Calculated properties

| compound | symmetry | case | theory | remark | result |
|---|---|---|---|---|---|
| zincblende SiGe | F$\bar{4}$3m | pair made of a Ge vacancy and Ge-site P, ordered-alloy cell, N↑ − N↓ equivalent to 1 μB with defect charge 0 and 0 μB with defect charge -1 | DD-r²SCAN | the same atoms are lower as another defect; it has rearranged away from the named sites; a lower electronic state was found; one vibration describes it poorly; such values missed their lab check | effective phonon energy ħΩ in charge state 0, along the 0/-1 configuration coordinate 12 meV; Huang–Rhys factor on the q = -1 potential energy surface, starting from the q = 0 structure 18; effective phonon energy ħΩ in charge state -1, along the 0/-1 configuration coordinate 12 meV; emission bandwidth at 0 K for electron capture by a center of charge 0 0.04 eV |
| rutile GeO$_{2}$ | - | Ge-site Ga, total magnetic moment 1 μB for q = 0 and 0 μB for q = -1 | HISS | such values missed their lab check | effective phonon energy ħΩ in charge state 0, along the 0/-1 configuration coordinate 39 meV; relaxation energy in charge state -1, from the equilibrium geometry of charge state 0 1.57 eV; Huang–Rhys factor on the q = -1 potential energy surface, starting from the q = 0 structure 32; effective phonon energy ħΩ in charge state -1, along the 0/-1 configuration coordinate 43 meV; emission bandwidth at 0 K for electron capture by a center of charge 0 0.66 eV |
| wurtzite AlN | - | pair made of a N vacancy and Al-site Si, spin state with total moment 1 μB for defect charge +3 and 0 μB for defect charge +2, metastable form of the defect at charge +3 | DFT (r2SCAN) | one charge is never the lowest (negative U); the pair isn't bound at some charges; one charge would lose its carrier to a band; such values missed their lab check | effective phonon energy ħΩ in charge state +3, along the +3/+2 configuration coordinate 31 meV; relaxation energy in charge state +2, from the equilibrium geometry of charge state +3 1.15 eV; Huang–Rhys factor on the q = +2 potential energy surface, starting from the q = +3 structure 28; effective phonon energy ħΩ in charge state +2, along the +3/+2 configuration coordinate 36 meV; emission bandwidth at 0 K for electron capture by a center of charge +3 0.53 eV |
| hexagonal La2O3 | P-3m1 | N on O's site, net spin 1 μB at charge +6 and 0 μB at charge +5, in a metastable form at charge +5 | DFT (r2SCAN) | it has rearranged away from the named sites; one charge is never the lowest (negative U); an unsure charge correction; one charge would lose its carrier to a band; one vibration describes it poorly; such values missed their lab check | effective phonon energy ħΩ in charge state +6, along the +6/+5 configuration coordinate 54 meV; Huang–Rhys factor on the q = +5 potential energy surface, starting from the q = +6 structure 100; effective phonon energy ħΩ in charge state +5, along the +6/+5 configuration coordinate 17 meV; emission bandwidth at 0 K for electron capture by a center of charge +6 0.41 eV |
| baddeleyite-type HfO$_{2}$ | - | oxygen–hafnium divacancy, oxygen site having 3 hafnium neighbours, mean distance 2.08 Å, excess of spin-up over spin-down worth 2 μB at charge +2 and 1 μB at charge +1 | DD-r²SCAN | such values missed their lab check | effective phonon energy ħΩ in charge state +2, along the +2/+1 configuration coordinate 29 meV; relaxation energy in charge state +1, from the equilibrium geometry of charge state +2 1.54 eV; Huang–Rhys factor on the q = +1 potential energy surface, starting from the q = +2 structure 41; effective phonon energy ħΩ in charge state +1, along the +2/+1 configuration coordinate 33 meV; emission bandwidth at 0 K for electron capture by a center of charge +2 0.60 eV |